DFT results

| compound | symmetry | method | remark | energy of formation [eV/atom] |
|---|---|---|---|---|
| monoclinic SnGeSi$_{4}$P$_{8}$ | Pm | PET-OMAD-S (machine-learned potential) | - | 0.1 |
| rhombohedral intermetallic TaMo$_{3}$ | R-3m | PET-OMAD-S (machine-learned potential) | - | -0.1 |
| trigonal indium gallium phosphide InGaP$_{2}$ | P3m1 | DFT-r2SCAN | - | -0.4 |
| rhombohedral manganese cadmium telluride MnCdTe$_{2}$ | R3m | DFT-PBE | not the ground state; doubtful: it includes the strain energy of another functional's geometry | -0.2 |
| monoclinic Al$_{2}$B$_{4}$N$_{5}$As | Cm | r2SCAN+rVV10 | doubtful: the cells may differ in a second way, such as a distortion that only some of them made, so their differences needn't come from the stated change | -0.7 |
| rhombohedral intermetallic Nb$_{3}$V$_{3}$Ru$_{2}$ | R3m | PET-OMat-S (machine-learned potential) | - | -0.2 |
| Zr3TiO8 | Amm2 | DFT-r2SCAN | - | -3.6 |
| SrMgGe | F-43m | SevenNet-l3i5 (machine-learned potential) | - | -0.4 |
| tetragonal intermetallic MnCoPdFe | P4mm | MACE-MPA-0 (machine-learned potential) | - | 0.0 |
| tetragonal lead zirconium tin oxide Pb$_{2}$ZrSnO$_{6}$ | P4/mmm | DFT (LDA) | doubtful: it includes the strain energy of another functional's geometry | -2.3 |
| orthorhombic Si$_{5}$C$_{4}$Ge | Imm2 | DFT-r2SCAN | - | 0.0 |
| hexagonal tungsten arsenide WAs$_{2}$ | P6$_{2}$22 | DFT-PBEsol | - | 0.3 |
| monoclinic tantalum niobium nitride TaNbN$_{2}$ | Cm | DFT-PBE | - | -1.2 |
| tetragonal cesium potassium magnesium sulfide CsKMgS$_{2}$ | P-4m2 | DFT-PBEsol | - | -0.9 |
| NbV2Si6 | C2/m | DFT (LDA) | doubtful: it includes the strain energy of another functional's geometry | -0.5 |
| rhombohedral Na$_{4}$TiSiF$_{12}$ | R-3m | DFT (LDA) | doubtful: it includes the strain energy of another functional's geometry | -3.3 |
| trigonal cobalt palladium silicide Co$_{2}$PdSi$_{6}$ | P-3m1 | DFT-PBE | - | -0.4 |
| rhombohedral calcium strontium oxide CaSr$_{3}$O$_{8}$ | R-3 | DFT (LDA) | - | -2.2 |
| rhombohedral intermetallic NbRu | R-3m | DFT-PBE | doubtful: it includes the strain energy of another functional's geometry | 0.1 |
| hexagonal iron tin silicide Fe$_{2}$SnSi | P-6m2 | MACE-MPA-0 (machine-learned potential) | - | -0.1 |
| hexagonal copper indium tin oxide CuIn$_{2}$SnO$_{6}$ | P-6m2 | DFT-PBEsol | doubtful: it includes the strain energy of another functional's geometry | -1.3 |
| YAl3N4 | P3m1 | PET-OMat-S+D3(BJ) (machine-learned potential) | - | -1.4 |
| hexagonal MoP | - | DFT-PBEsol | - | -0.8 |
| orthorhombic titanium vanadium silicide TiVSi$_{4}$ | Amm2 | DFT-PBEsol | doubtful: it includes the strain energy of another functional's geometry | -0.5 |